DFT results

SrYPd2 in Pm by optB88-vdW (remark: doubtful: it includes the strain energy of another functional's geometry) → ΔE_mix vs. Cmcm YPd and Cmcm SrPd 54.42 meV atom⁻¹